First-principles data

monoclinic PbGe<sub>3</sub>Si<sub>14</sub>C<sub>2</sub> [Pm, no. 6], (100) biaxial strain, ε = +2%
functional: PET-MAD-S 1.6 (machine-learned potential)
energy relative to the unstrained cell: 9.349 meV/atom
mean in-plane stress, positive in tension: 3.642 GPa